Computed values

- RbLi2AsBr6 [R-3]: HSE06 calculated minimum direct energy gap 4.023 eV
- Ti4TaW3Al2 [P4mm]: MACE-MPA-0 (machine-learned potential) lowest zone-center optical phonon frequency (negative if imaginary) 53.62 cm-1